Compound	Symmetry	Case	Method	⟨dNN⟩ [Å]	Vertical distance between the film's topmost and bottommost nuclei [Å]	Smallest interatomic separation [Å]
Sc2PdCu2	I4/mmm, #139	(101) slab, film thickness 9.6 Å	r2SCAN meta-GGA	2.614	8.689	2.472